Q: What does DFT-HSE06 give for a neutral vacant nickel site (8-fold site) in triclinic Ni3Si4 (P-1) (35-atom cell)?
A: The near-Fermi-level density of states (DOS, window half-width ≈ 0.4 eV) is 0.252 states/eV per atom.

Q: What does DFT-r2SCAN give for neutral silver on the lanthanum site in tetragonal AgRh4La2As3 (P-4m2) (30-atom cell)?
A: The near-Fermi-level density of states (DOS, window half-width ≈ 0.4 eV) is 0.511 states/eV per atom.

Task: estimate the HISS result for monoclinic Ni2CoTiSi2 (P21/m).
Answer: near-Fermi-level density of states (DOS, window half-width ≈ 0.4 eV) 0.368 states/eV per atom

Task: estimate the DFT-PBEsol result for a neutral vacant oxygen site (next to 1 Cu and 3 Ga) in cubic AlGa4CuO8 (F-43m) (28-atom cell).
Answer: near-Fermi-level density of states (DOS, window half-width ≈ 0.4 eV) 0.072 states/eV per atom

Task: estimate the DFT-PBEsol result for a substitutional lithium dopant in body-centered tetragonal indium metal (1 in 32).
Answer: near-Fermi-level density of states (DOS, window half-width ≈ 0.4 eV) 0.427 states/eV per atom

Task: estimate the DFT-r2SCAN result for a neutral vacant nickel site (site 4 of 4) in orthorhombic Al6Ni4CoRh (Pmm2) (24-atom cell).
Answer: near-Fermi-level density of states (DOS, window half-width ≈ 0.4 eV) 0.386 states/eV per atom, electron spin polarization in an energy window around E_F 2.02 % and largest single-site spin moment (m_max) 1.051 μB

Q: What does DFT-PBEsol give for Mn substituting for Pd in HfPdCuIn (F-43m) (1 in 8)?
A: The near-Fermi-level density of states (DOS, window half-width ≈ 0.4 eV) is 0.477 states/eV per atom, the electron spin polarization in an energy window around E_F is -4.53 %, the total spin moment per cell is 1.022 μB and the largest single-site spin moment (m_max) is 1.142 μB.

Q: What does DFT-PBEsol give for a neutral Li interstitial in Y4ScP5 (I4/m) (30-atom cell)?
A: The near-Fermi-level density of states (DOS, window half-width ≈ 0.4 eV) is 0.137 states/eV per atom.

Q: What does SCAN+rVV10 give for neutral titanium on the yttrium site (site 1 of 2) in tetragonal Ga12TiY3 (P4/mmm) (32-atom cell)?
A: The near-Fermi-level density of states (DOS, window half-width ≈ 0.4 eV) is 0.402 states/eV per atom.

Q: What does HSEsol give for trigonal Sn2AuCo (P-3m1)?
A: The near-Fermi-level density of states (DOS, window half-width ≈ 0.4 eV) is 0.378 states/eV per atom.

Task: estimate the DFT-r2SCAN result for Bi substituting for Sn in RhSn2 (I4/mcm) (1 in 16).
Answer: near-Fermi-level density of states (DOS, window half-width ≈ 0.4 eV) 0.368 states/eV per atom

Task: estimate the HISS result for a neutral nitrogen interstitial in monoclinic MgCa4 (Cc) (30-atom cell).
Answer: near-Fermi-level density of states (DOS, window half-width ≈ 0.4 eV) 0.731 states/eV per atom

Q: What does HSEsol give for a zirconium dopant on a niobium site (6-fold site) in tetragonal Nb3Si2 (P4/mbm) (1 in 18)?
A: The near-Fermi-level density of states (DOS, window half-width ≈ 0.4 eV) is 0.427 states/eV per atom.

Q: What does DFT-PBEsol give for a neutral vacant iridium site in rhombohedral NiIrGe2Si2 (R-3m) (24-atom cell)?
A: The near-Fermi-level density of states (DOS, window half-width ≈ 0.4 eV) is 0.350 states/eV per atom.

Task: estimate the r²SCAN+D3(BJ) result for monoclinic ZnRhCa (C2/m).
Answer: near-Fermi-level density of states (DOS, window half-width ≈ 0.4 eV) 0.522 states/eV per atom

Task: estimate the SCAN+rVV10 result for a zirconium dopant on a hafnium site (13-fold site) in monoclinic Pd4Hf3Ge2Si2 (C2/m) (1 in 9).
Answer: near-Fermi-level density of states (DOS, window half-width ≈ 0.4 eV) 0.303 states/eV per atom

Task: estimate the DFT-r2SCAN result for Se substituting for S in La2BiS (R-3m) (25% Se).
Answer: near-Fermi-level density of states (DOS, window half-width ≈ 0.4 eV) 0.458 states/eV per atom

Task: estimate the optB88-vdW result for trigonal PtRhSr6 (P-31c).
Answer: near-Fermi-level density of states (DOS, window half-width ≈ 0.4 eV) 0.617 states/eV per atom

Q: What does AM05 give for Ti substituting for Co in CsCl-type CoSi (Pm-3m) (25% Ti)?
A: The near-Fermi-level density of states (DOS, window half-width ≈ 0.4 eV) is 0.743 states/eV per atom, the electron spin polarization in an energy window around E_F is -10.61 %, the total spin moment per cell is 0.834 μB and the largest single-site spin moment (m_max) is 0.298 μB.

Task: estimate the DFT (LDA) result for a gallium dopant on a zinc site in cubic ordered Mg0.5Zn0.5Ni2 (F-43m) (1 in 4).
Answer: near-Fermi-level density of states (DOS, window half-width ≈ 0.4 eV) 0.961 states/eV per atom

Task: estimate the TM result for tetragonal La4Si2Sb (I-42d).
Answer: near-Fermi-level density of states (DOS, window half-width ≈ 0.4 eV) 0.720 states/eV per atom

Q: What does DFT (LDA) give for cubic NbRb2Cl6 (Fm-3m)?
A: The near-Fermi-level density of states (DOS, window half-width ≈ 0.4 eV) is 0.784 states/eV per atom.

Task: estimate the DFT-HSE06 result for a silicon dopant on a gallium site in trigonal AlGa2Pt2 (P-3m1) (1 in 18).
Answer: near-Fermi-level density of states (DOS, window half-width ≈ 0.4 eV) 0.161 states/eV per atom

Q: What does DFT-HSE06 give for a neutral vacant germanium site in tetragonal Zr3Ge2 (P4/mbm) (30-atom cell)?
A: The near-Fermi-level density of states (DOS, window half-width ≈ 0.4 eV) is 0.636 states/eV per atom.

Q: What does DFT-r2SCAN give for a boron dopant on a carbon site (next to 3 Si and 1 W) in monoclinic WSi5C6 (P2) (1 in 12)?
A: The near-Fermi-level density of states (DOS, window half-width ≈ 0.4 eV) is 0.344 states/eV per atom.

Q: What does DFT-HSE06 give for tetragonal Zn4ScLa3 (P4/mmm)?
A: The near-Fermi-level density of states (DOS, window half-width ≈ 0.4 eV) is 0.841 states/eV per atom.

Q: What does r²SCAN+D3(BJ) give for a neutral vacant zinc site in rhombohedral ZnAg2Sr (R3m) (32-atom cell)?
A: The near-Fermi-level density of states (DOS, window half-width ≈ 0.4 eV) is 0.424 states/eV per atom.

Q: What does DFT-r2SCAN give for a gallium dopant on a gold site (site 2 of 3) in orthorhombic Sn3InAu4Sr2 (C222) (1 in 12)?
A: The near-Fermi-level density of states (DOS, window half-width ≈ 0.4 eV) is 0.355 states/eV per atom.

Task: estimate the HSEsol result for neutral hafnium on the zirconium site (15-fold site) in hexagonal Ga3Zr7Hf3Sb3 (P-62m) (32-atom cell).
Answer: near-Fermi-level density of states (DOS, window half-width ≈ 0.4 eV) 0.433 states/eV per atom

Q: What does HSEsol give for a neutral vacant aluminum site (next to 8 Al, 2 Cu and 2 Ti) in tetragonal Al9CuAgTi (P4mm) (24-atom cell)?
A: The near-Fermi-level density of states (DOS, window half-width ≈ 0.4 eV) is 0.383 states/eV per atom.

Q: What does DFT-PBEsol give for neutral indium on the palladium site in hexagonal InPd3 (P63/mmc) (24-atom cell)?
A: The near-Fermi-level density of states (DOS, window half-width ≈ 0.4 eV) is 0.481 states/eV per atom.

Task: estimate the DFT-HSE06 result for a neutral N interstitial in MgAg6Al (P-6m2) (24-atom cell).
Answer: near-Fermi-level density of states (DOS, window half-width ≈ 0.4 eV) 0.232 states/eV per atom